## Cd2PbSSeTe (I4mm)
PBEsol results
mean atomic volume: 25 Å³ per atom

## Zn2SeTe (P3m1)
r2SCAN results
mean atomic volume: 26 Å³ per atom